Calculated properties

r2SCAN predicts that vacancy-mediated migration of Ca in ScAl (space group Pm$\bar{3}$m) (at a Sc lattice site with a paired Sc vacancy, rich limits bounded by the pure elements or by spontaneously forming vacancies, no competing compounds included) (remark: this method missed its lab check; the whole cell distorts, so it may depend on the cell's size; an upper bound; diffusion in real samples may be far faster) has a diffusion activation energy at the equilibrium vacancy concentration under Sc-rich conditions of 2.90 eV and a diffusion activation energy at the equilibrium vacancy concentration under Al-rich conditions of 1.91 eV.
RPBE on r2SCAN geometries gives vacancy-mediated migration of La in ZrSi$_{2}$ (space group Cmcm) (Si-site substitution with a V_Si partner, c < a < b setting, rich conditions bounded by elemental references or zero vacancy formation energy, other phases neglected) (remark: the same calculation in r2SCAN missed its lab check; diffusion in real samples may be far faster) a diffusion activation energy at the equilibrium vacancy concentration under Zr-rich conditions of -0.43 eV and a diffusion activation energy at the equilibrium vacancy concentration under Si-rich conditions of 0.40 eV.
RPBE on r2SCAN geometries predicts that vacancy-mediated migration of Ga in MoC (space group P$\bar{6}$m2) (at a C lattice site with a paired C vacancy, rich limits bounded by the pure elements or by spontaneously forming vacancies, no competing compounds included) (remark: the same calculation in r2SCAN missed its lab check; diffusion in real samples may be far faster) has a diffusion activation energy at the equilibrium vacancy concentration under Mo-rich conditions of 3.31 eV and a diffusion activation energy at the equilibrium vacancy concentration under C-rich conditions of 3.67 eV.
r2SCAN gives vacancy-mediated migration of Be in IrSi (space group Pnma) (Si sublattice, paired with V_Si, lattice parameters b < a < c, rich limits at the elemental references or the onset of spontaneous vacancy formation, other compounds not considered) (remark: this method missed its lab check; diffusion in real samples may be far faster) a diffusion activation energy at the equilibrium vacancy concentration under Ir-rich conditions of 2.77 eV and a diffusion activation energy at the equilibrium vacancy concentration under Si-rich conditions of 4.24 eV.
RPBE on r2SCAN geometries gives vacancy-mediated migration of Au in NbSi$_{2}$ (space group P6$_{2}$22) (at a Si lattice site with a paired Si vacancy, rich limits bounded by the pure elements or by spontaneously forming vacancies, no competing compounds included) (remark: the same calculation in r2SCAN missed its lab check; diffusion in real samples may be far faster) a diffusion activation energy at the equilibrium vacancy concentration under Nb-rich conditions of 2.12 eV and a diffusion activation energy at the equilibrium vacancy concentration under Si-rich conditions of 2.91 eV.
optB86b-vdW on r2SCAN geometries gives vacancy-mediated migration of Ir in WC (space group P$\bar{6}$m2) (at a W lattice site with a paired W vacancy, rich limits bounded by the pure elements or by spontaneously forming vacancies, no competing compounds included) (remark: the same calculation in r2SCAN missed its lab check; diffusion in real samples may be far faster) a diffusion activation energy at the equilibrium vacancy concentration under W-rich conditions of 10.08 eV and a diffusion activation energy at the equilibrium vacancy concentration under C-rich conditions of 9.59 eV.
optB86b-vdW on r2SCAN geometries gives vacancy-mediated migration of Y in W (space group Im$\bar{3}$m) (replacing tungsten, with a tungsten-site vacancy as its partner) (remark: the same calculation in r2SCAN missed its lab check on differences between solutes) an intrinsic diffusion activation energy (equilibrium vacancies) of 4.70 eV and an activation energy of diffusion at a fixed vacancy concentration of 1.43 eV.
optB86b-vdW on r2SCAN geometries gives In migration by the vacancy mechanism in Ni3Si (space group Pm-3m) (starting from In on Ni's site and a vacancy of Ni, whose lowest pair has In moved to Si's site, rich limits set by the pure elements or spontaneous vacancies, ignoring other compounds) (remark: the same calculation in r2SCAN missed its lab check; an upper bound; diffusion in real samples may be far faster) a diffusion activation energy at the equilibrium vacancy concentration under Ni-rich conditions of 2.21 eV and a diffusion activation energy at the equilibrium vacancy concentration under Si-rich conditions of 1.60 eV.
RPBE on r2SCAN geometries predicts that Pd migration by the vacancy mechanism in RhAl (space group Pm-3m) (on Al's site, paired with a vacancy of Al, rich limits set by the pure elements or spontaneous vacancies, ignoring other compounds) (remark: the same calculation in r2SCAN missed its lab check; may not be converged with the cell's size; an upper bound; diffusion in real samples may be far faster) has a diffusion activation energy at the equilibrium vacancy concentration under Rh-rich conditions of 2.97 eV and a diffusion activation energy at the equilibrium vacancy concentration under Al-rich conditions of 4.56 eV.
optB86b-vdW on r2SCAN geometries predicts that vacancy-mediated migration of Rh in VN (space group P$\bar{6}$m2) (at a N lattice site with a paired N vacancy, rich limits bounded by the pure elements or by spontaneously forming vacancies, no competing compounds included) (remark: the same calculation in r2SCAN missed its lab check; may not be converged with the cell's size; an upper bound; diffusion in real samples may be far faster) has a diffusion activation energy at the equilibrium vacancy concentration under V-rich conditions of 3.54 eV and a diffusion activation energy at the equilibrium vacancy concentration under N-rich conditions of 6.27 eV.
optB86b-vdW on r2SCAN geometries gives vacancy-mediated migration of Ge in NbN (space group P$\bar{6}$m2) (at a N lattice site with a paired N vacancy, rich limits bounded by the pure elements or by spontaneously forming vacancies, no competing compounds included) (remark: the same calculation in r2SCAN missed its lab check; a structure wasn't relaxed in its final electronic state; diffusion in real samples may be far faster) a diffusion activation energy at the equilibrium vacancy concentration under Nb-rich conditions of 5.23 eV and a diffusion activation energy at the equilibrium vacancy concentration under N-rich conditions of 7.90 eV.
r2SCAN gives vacancy-mediated migration of Ta in RuAl (space group Pm$\bar{3}$m) (starting pair Ta_Ru–V_Ru, lowest pair with Ta at Al's site, elemental or spontaneous-vacancy rich limits, no competing compounds) (remark: this method missed its lab check; an upper bound; diffusion in real samples may be far faster) a diffusion activation energy at the equilibrium vacancy concentration under Ru-rich conditions of 3.71 eV and a diffusion activation energy at the equilibrium vacancy concentration under Al-rich conditions of 2.29 eV.